With r2SCAN, we obtain for GaBNP [P3m1, #156] (at 15 GPa) a calculated lowest direct band-gap energy E_dir of 1.026 eV.

Calculations on SnSi2Ge3 [P3m1] with PBEsol yield a volume of 23.7 Å³ per atom.

Calculations on Ge2SSe [Pmn21] (+3% biaxial strain in the (010) plane) with rev-vdW-DF2 (remark: doubtful) yield an orientationally averaged effective hole mass (harmonic average) of 0.760 mₑ.

Calculations on Mg3SSe2 [Imm2] with PBE0@PBE yield a calculated band-gap energy of 4.38 eV.

With PET-OMAD-S (machine-learned potential), we obtain for ordered Ge0.1Si0.9 [R3m, #160] (-0.75% biaxial strain in the (0001) plane) an energy difference ΔE with respect to the unstrained lattice of 1.355 meV atom⁻¹ and a mean biaxial stress (tension positive) of -1.445 GPa.

Calculations on TiWHf2O8 [Cmm2, #35] (-1.2% uniaxial strain along [001]) with PBEsol yield a longest Hf bond length in the first coordination shell of 2.095 Å and an avg. transverse strain εT of 0.408 %.

Calculations on Zn4CrSr2Ge [Cmcm, #63] with PBE yield a maximum atom-resolved spin moment of 3.630 μ_B.

With PBE, we obtain for Fe3SSe2 [P-6m2] (-1.6% uniaxial strain along [1-100]) a N(E) within ~0.4 eV of EF of 1.126 states/eV per atom, a spin polarization near the Fermi level of -40.91 %, a maximum atom-resolved spin moment of 2.657 μ_B, an energy difference ΔE with respect to the unstrained lattice of 0.844 meV atom⁻¹ and a tension-positive uniaxial stress of -1.175 GPa.

With LDA, we obtain for VTaC2 [P6_3mc, #186] a N(E) within ~0.2 eV of EF of 0.584 states/eV per atom.

Calculations on AlGaYN3 [Cm, #8] with PBEsol yield a calculated lowest direct band-gap energy E_dir of 2.490 eV.

When unstrained Fe0.6Ni0.4 (alloy, Fm-3m) is measured, the ordered moment is 2.44 μB (polycrystal, for Fe, 298 K, disordered, neutron scattering). With PBEsol, we obtain for Ni2Fe3 [Fmmm, #69] (+0.5% biaxial strain in the (001) plane) a N(E) within ~0.2 eV of EF of 1.051 states/eV per atom, a spin polarization near the Fermi level of -16.53 %, a maximum atom-resolved spin moment of 2.421 μ_B, an energy difference ΔE with respect to the unstrained lattice of 0.470 meV atom⁻¹ and a mean biaxial stress (tension positive) of 1.555 GPa.

With PBEsol, we obtain for ZrSiN2O [Cc, #9] an arithmetic mean of the Voigt and Reuss shear moduli of 47.61 GPa, a polycrystalline Young's modulus (Hill) of 127.2 GPa, a Poisson's ratio νH in the Hill approximation of 0.336, a longitudinal sound velocity vl (polycrystalline) of 7.385 km/s and a S-wave velocity of the polycrystalline material of 3.667 km/s.